Calculated properties

Q: What does HSE06 give for hexagonal Ti6RuTeSe (P-62m) (remark: doubtful: it includes the strain energy of another functional's geometry)?
A: The enthalpy of formation is -0.6 eV atom⁻¹.